Crystal & Symmetry & Functional & Result \\
\hline
Ta$_4$PTe$_4$ & Pmmn, No. 59 & r²SCAN+rVV10 & V$_{zz}$(Ta) -38.42 10²¹ V/m²; EFG asymmetry parameter η at Ta 0.04; max. ν$_{NQR}$(¹⁸¹Ta) 630.9 MHz; magnitude of eQV_zz/h for ¹⁸¹Ta 2944.7 MHz \\
SnO & Pmn2$_1$, No. 31 & r²SCAN & high-frequency dielectric constant ε$_∞$ 6.33 \\
Tl2MnVI6 & Fm-3m & r²SCAN+rVV10, averaged at 300 K & average hole effective mass 3.29 m0 \\
TaHS$_2$ & P6$_3$/mmc, No. 194 & rev-vdW-DF2 & volume 15.1 Å^3/atom \\
Mo$_3$NiB$_3$ & Cmcm, No. 63 & derived from a sum over the Fermi surface (r²SCAN on LDA's structure, without spin-orbit coupling) & plasma energy ratio max(ħω_p)/min(ħω_p) 1.13 \\
LiH$_4$Cl$_5$ & I$\bar{4}$, No. 82 & DFT-LDA & TDDFT absorption depth at 30.4 nm 368.7 nm; TDDFT absorption depth at 58.4 nm 13.1 nm; TD-DFT reflectivity R at λ = 30.4 nm 0.23 %; TD-DFT reflectivity R at λ = 58.4 nm 6.3 %; 1/e absorption depth at 30.4 nm normalised to that at 58.4 nm 28.2 \\
Ca$_2$RhH$_5$ & I4mm, No. 107 & r²SCAN with independent particles and r²SCAN's gap & independent-particle electronic dielectric constant 7.12; polarization anisotropy of the absorption onset 0.14 eV \\
Cs$_2$TiOF$_4$ & P4mm, No. 99 & r²SCAN+rVV10 & net spin moment 0.00 μ_B/atom \\
CdGa$_2$I$_8$ & P$\bar{3}$, No. 147 & HSE & computed band gap 1.97 eV \\
CaLaBe$_4$Si$_4$ & P4/mmm, No. 123 & r²SCAN & net spin moment 0.00 μ_B/atom \\
Ba$_2$OF$_2$ & P$\bar{3}$m1, No. 164 & r²SCAN & net spin moment 0.00 μ_B/atom \\
KPt$_2$Be$_2$ & I4/mmm, No. 139 & r²SCAN & E$_{form}$ -0.43 eV per atom \\
Pb$_2$InTe$_3$ & P$\bar{3}$m1, No. 164 & r²SCAN+rVV10 & net spin moment 0.00 μ_B/atom \\
Cs$_2$Se$_3$S$_2$ & Cmc2$_1$, No. 36 & r²SCAN+rVV10 & theoretical density 4.24 g/cm³; cohesive energy 2.99 eV per atom \\
CeRuPN & P4/nmm & phonons alone in r²SCAN, at 300 K & r2SCAN electron mean free path at 300 K 7.3 nm \\
Li$_7$Si$_2$ & P$\bar{3}$m1, No. 164 & r²SCAN & volume 14.8 Å^3/atom \\